DFT results

We ran hybrid DFT (HSE06) on cesium hexabromotungstate(V) (CsWBr6) (space group R-3) and found that its calculated least direct gap is 1.06 eV.
We ran hybrid DFT (HSE06) on AgBaO2Cl (space group Fmmm) and found that its calculated band gap is 2.63 eV.
When PtRu2Mn6 (space group I4/mmm) is calculated with DFT (r2SCAN), the volume is 14.1 Å³ per atom.
When ScCuBa2O4 (space group P4/mmm) is calculated with DFT (r2SCAN), the formation energy is -2.80 eV per atom.